Simulation summary

| compound | symmetry | case | functional | remark | result |
|---|---|---|---|---|---|
| Si₂Cl₆ on fluorinated m-HfO₂(001) (7.6 bridging F/nm²) | - | molecularly adsorbed at 0.95 per nm² | ωB97M-V//r2SCAN+rVV10 | not checked against measurements; partly dissociated, with a bond stretched by over 18%; one of several forms of this termination; the surface is metastable, as it has a lower form | E_slab+ads − E_slab − E_ads,free -2.27 eV |
| the gas-phase dissociation phenol⁺ → OPh⁺ + H | - | - | ωB97M-V//ωB97X-D3(BJ) | not checked against measurements | ΔE_diss(0 K) 3.91 eV |
| monoclinic ZrO2 | P21/c | Pb on Zr's site | r2SCAN with HSE06 band edges | spin-orbit coupling matters here, and is left out; the host's gap may be too narrow; the carriers probably lie mostly on the host's atoms | ε(0/2-) − E_v 3.03 eV; E_c − ε(0/2-) 2.17 eV |
| gas-phase reaction TeHF → Te + HF | - | - | PBE0-D3(BJ) | not checked against measurements; the products need a change of spin | ΔH‡_298K for a single step 178.1 kJ mol⁻¹; entropy change from reactants to transition state at 298 K and 1 bar, one step 0 J/(mol K) |
| 5-atom palladium nucleus on clean TiN(111) (Ti-terminated) | - | putative global minimum, unreacted with the surface | GGA-PBEsol | the same calculation in r2SCAN+rVV10 missed its lab check; includes a change of the slab's own moment; a larger cell may hold a lower, longer shape; the slab's magnetism may be an artefact | formation energy per atom relative to the bulk metal -0.80 eV; E_bind per atom, free-atom reference (positive = stable) 5.25 eV; fragmentation energy, N → 3 + 2 atoms, both fragments adsorbed 0.47 eV |
| amorphous indium gallium zinc oxide with an atomic ratio of In:Ga:Zn = 3:1:1 | - | In atom (bonded to 4 O at 2.01 to 2.13 Å), undefected host, quenched structure no. 2 | HSE06 on r2SCAN geometries | such values missed their lab check, which had only other elements; a learned potential made the glass | indium-115 quadrupolar coupling C_Q 206 MHz |
| T-phase (P4mm) PbTiO₃ (001) layer between two grounded Pt (001) contacts | - | 25 cation planes thick, ending in TiO2, fcc Pt strained to fit the film, abrupt single-domain model | LDA on r2SCAN+rVV10 geometries | the same calculation in r2SCAN+rVV10 missed its lab check; a band edge may be pinned at the Fermi level; includes any change in the interface's bonding | ferroelectric modulation of the electron barrier height (polarisation away from minus towards the electrode) 0.44 eV |
| amorphous Si₃N₄ with 4.3×10¹⁴ cm⁻² NH₂ and 4.3×10¹⁴ cm⁻² NH | - | bis(acetylacetonato)dioxomolybdenum adsorbed on a full inhibitor layer of acetylacetone (enol) (bound by Hacac + NH2* → C5H7O2* + NH3; 3.4 per nm²), less one molecule per cell,, 1.16 nm² periodic slab, gas held at 10 Pa | transition-state theory on rev-vdW-DF2//r2SCAN+rVV10 | not checked against measurements; crowded by its periodic images; one patch of a glass that a learned potential made; the slab has a lower form; with estimated vibrations | base-10 logarithm of the equilibrium fractional coverage of the intact adsorbate at 250 °C, without reactions -6.3 |
| Si adatom on the Si-terminated (101̄0) surface of C40 VSi₂ | - | surface atoms repositioned to the most stable arrangement identified in the cell of the ideal termination | RPBE | not checked against measurements; its lowest form is Si vacancy plus 2 × Si adatom; this form of the face wouldn't be stable in equilibrium | effective formation energy E_f,eff at T = 300 °C, referenced to the stoichiometric bulk -0.16 eV |
| an O vacancy in amorphous In-Ga-Zn oxide (In:Ga:Zn = 2:3:1) | - | 174-atom sample no. 1 | r2SCAN meta-GGA | a learned potential made the glass; not checked against measurements | average site energy over all O sites, referenced to the lowest-energy configuration found, q = +2, local relaxation only 2.03 eV; standard deviation of the energy over all O sites at charge +2, each only locally relaxed 0.85 eV |
| clean IrO₂(110) surface | - | etch step CH3Cl(g) → CH3 (on 1 Ir) + Cl (on 1 Ir) (CH3Cl breaking its C-Cl bond), 1.20 nm² slab cell | RPBE//r2SCAN+rVV10 | not checked against measurements | binding energy of the reactant on the surface before reaction (negative if bound) -0.58 eV |
| Mo((CH3)3CN)2(N(CH3)2)2 adsorbed on Mo(110) precovered with 14.3 Zn per nm² | - | slab cell with a surface area of 1.75 nm² | rev-vdW-DF2 | this method missed its lab check on clean surfaces | chemisorption or physisorption energy (negative if bound) -1.18 eV |